ferroelectric orthorhombic HfO2, Al-on-Hf substitution neighboring an Y-on-Hf substitution (Al_Hf–Y_Hf), charge -1, spin 1/2, about C1 symmetry, nucleus: Hf with 7 O at 2.06 to 2.30 Å, 3.58 Å from the atom with the most spin by HSE (remark: this charge is never the stable one; the electron may be partly the host's own; the isotropic part lacks core polarization) => hafnium-177 hyperfine interaction tensor eigenvalue closest to zero -4.08 MHz, intermediate-magnitude principal value of the ¹⁷⁷Hf hyperfine tensor -4.97 MHz, ¹⁷⁷Hf HFC principal value Aii (greatest in magnitude) -5.09 MHz
Si(100)-2×1 with each dimer capped by one NH2 and one H and all NH2 aligned along one side of the row, etch step (*Si)2(*SiH)Si(NH2) + HBr(g) → (*Si)2SiBr(NH2) + *SiH2 (HBr breaking the Si-Si dimer bond), lateral cell size: 1.18 nm² by HSE06-D3(BJ)//r2SCAN+rVV10 (remark: r2SCAN+rVV10 missed its lab check on barriers; a higher saddle may lie on the way; a proton is already shared or passed in the adsorbed state) => E_act (adsorbed reactants → TS) 1.55 eV
solid Ta(iPr-amd)(C5Me5)(NtBu), molecular crystal, space group P212121, 4 formula units per primitive cell by rev-vdW-DF2 => mean Ta-N bond length 2.062 Å, mean Ta-C bond length 2.460 Å, shortest intermolecular carbon–carbon contact distance 3.19 Å, closest intermolecular C···H contact 2.70 Å, shortest intermolecular hydrogen–hydrogen contact distance 2.16 Å
a-ZrO2 on a-Al2O3, O atom (bonded to 3 Al at 1.77 to 1.83 Å; 1.9 Å from the defect's centre; 3.2 Å into the amorphous Al2O3 from the interface) at an O vacancy (charge +2; 4.2 Å into the amorphous Al2O3 from the interface) in a stack by PBEsol ΔSCF on HSE06 geometries (remark: atoms' shifts narrowly missed their lab check; one small model of the interface; includes a wider rearrangement of the stack) => O 1s core-level shift relative to the same atom in the defect-free structure 0.41 eV, initial-state component of the O 1s CLS vs. the same atom in the defect-free cell 0.43 eV, final-state component of the O 1s CLS vs. the same atom in the defect-free cell -0.02 eV
monoclinic ZrO2 (P21/c), interstitial Zr, net spin 0 μB at charge +4 and 1 μB at charge +3 by DD-r2SCAN (remark: an unsure charge correction; such values missed their lab check) => vertical emission energy for radiative capture of an electron by the defect in charge state +4 1.84 eV, vertical electron photoionization energy of the defect in charge state +3 3.59 eV
Zn2SnO4 (P4122) with Mo on 3.12% of the Zn sites (7.7×10²⁰ cm⁻³), periodic array of neutral dopants, site beside 6 O, at the undoped r2SCAN lattice, no spin-orbit coupling by r²SCAN (remark: not checked against measurements; one dopant per cell can't show mixed charge states) => number of free electrons per dopant atom 1
six-coordinate site of α-AlF3(01-12), reaction Al* + 3 F* + 2 C2H6(g) → Al vacancy + AlF(C2H5)2(g) + 2 HF(g) at a top Al atom (originally bonded to 6 F), in-plane supercell area: 1.92 nm2 by HSE06-D3(BJ)//r2SCAN+rVV10 (remark: r2SCAN+rVV10 missed its lab check on which materials etch) => overall reaction energy, normalised to the number of atoms removed 9.05 eV
clean β-Ga2O3(010) surface, N atom (in C2H6N; bonded to 2 C, and to 2 Ga of the surface) of reacted SiMe2(NMe2)2 (split into C4H12NSi (on Ga and O) and C2H6N (on Ga)), adsorbate coverage of 0.73 per nm² by r2SCAN ΔSCF on r2SCAN+rVV10 geometries (remark: not checked against measurements; the surface is metastable, as it has a lower form; other products may be lower) => N 1s core-electron binding energy shift (ΔCEBE) from N with 2 C and one Si as bonded neighbors in an isolated Me2Si(NMe2)2 molecule 1.33 eV, initial-state N 1s binding-energy shift vs. N bound to 2 C and Si in gas-phase bis(dimethylamino)dimethylsilane 3.07 eV, N 1s core-level shift due to final-state relaxation (reference: nitrogen attached to 2 C and one Si in an isolated SiMe2(NMe2)2 molecule) -1.74 eV
La substituting for Ta in amorphous Ta4N, site-averaged by PBEsol on r2SCAN geometries (remark: not checked against measurements; a learned potential made the glass; only 1 site gave a value; sites were chosen for an easy hop of the host's atom) => solute–vacancy binding energy for an adjacent Ta vacancy (positive = attraction) -0.10 eV, energy barrier for hopping into an adjacent Ta vacancy 0.11 eV, ΔQ relative to Ta self-diffusion (ΔEm − Eb, vacancy mechanism, Eb > 0 for attraction) -1.26 eV
rutile GeO2 (P42/mnm), Au interstitial (Au_i), lowest-energy structure on the migration pathway by HSE (remark: not checked against measurements) => V_rel (q = +1, EF = VBM) 25.1 Å3, Ω_rel for q = +1 with EF at the conduction-band minimum 33.6 Å3
an O vacancy near the interface of SiO2 on the polar faces of GaN, 1.2 Å into the amorphous SiO2 from interface 1, the Ga face, (0001), of GaN against SiO2, total charge 0, reaction: the O vacancy + H2 → 2 H on its cations by HISS (remark: one path at one site in one model; not checked against measurements) => initial-state energy on the reaction path, measured from the bare neutral site and isolated H2 -0.17 eV, saddle-point energy relative to the neutral site and H2 at infinite separation 1.38 eV, EFS relative to neutral site + H2(g) -1.45 eV
reaction AlH(Cp)* → Al(Cp)* + H* on Al/Ir-terminated IrAl(110) by harmonic transition-state theory on rev-vdW-DF2 (remark: this method missed its lab check on barriers; an adsorbate's ring lies on the surface, and has nearly left its metal; DFT didn't follow the whole path) => lg(k_fwd/s⁻¹) at 200 °C 6.4, lg(k_fwd/s⁻¹) at 300 °C 7.6, lg(k_fwd/s⁻¹) at 400 °C 8.4
amorphous Ga-Zn-O with Ga:Zn = 2:1, Zn atom (neighbours O at 1.93, 1.93, 2.05 and 2.25 Å; nearest metal Ga at 3.03 Å; 3.75 Å from the defect) at interstitial H (charge +1; as a hydroxyl; nearest metals Ga at 2.5 Å, Ga at 2.6 Å, Ga at 2.7 Å, Zn at 2.9 Å and Ga at 2.9 Å) by r2SCAN ΔSCF (remark: not checked against measurements; a learned potential made the glass; includes a lasting rearrangement of the glass; without the cell's charged background, about 0.2 eV higher per unit of positive charge) => zinc 2p core-level binding energy minus its mean value in the film without defects 0.28 eV
N2H4* → 2 NH2* on F-precovered Rh(111) (11.9 F/nm²), periodic surface cell of 1.01 square nanometres by harmonic transition-state theory on r2SCAN+rVV10//rev-vdW-DF2 (remark: the same calculation in rev-vdW-DF2 missed its lab check on clean surfaces' barriers; the slab's lower magnetic state isn't used) => lg(k_fwd/s⁻¹) at 200 °C -9.4, lg(k_fwd/s⁻¹) at 300 °C -5.4, lg(k_fwd/s⁻¹) at 400 °C -2.6
Co_6 adsorbed on TMS-functionalized α-cristobalite SiO2(101) (2.4 O-TMS and 2.4 OH groups per nm²), lowest in energy among the heaped or upright isomers by r2SCAN+rVV10 (remark: may include a change of the surface itself; an atom lies within the surface) => shortest Co-Co bond length in the cluster 2.23 Å, shortest distance to a surface H atom 2.02 Å, Q_Bader of the cluster 0.24 e, ms of the cluster (Hirshfeld, net) 13.7 μ_B, cluster–support adhesion energy, E_adh (gas-phase cluster fixed in the adsorbed geometry as reference, positive for binding) 1.29 eV
amorphous In-Ga-Zn oxide (In:Ga:Zn = 1:3:6), O atom (bonded to 1 In and 2 Ga; 3.55 Å from the defect) at an O vacancy holding one H (charge +1; as H on metal; the missing O was bonded to 1 Ga and 3 Zn; nearest metals Zn at 1.8 Å, Zn at 1.8 Å, Zn at 2.7 Å, Zn at 2.9 Å and Ga at 2.9 Å) by LAK on r2SCAN geometries (remark: such values missed their lab check; a learned potential made the glass; includes a lasting rearrangement of the glass) => C_Q(¹⁷O) 5.07 MHz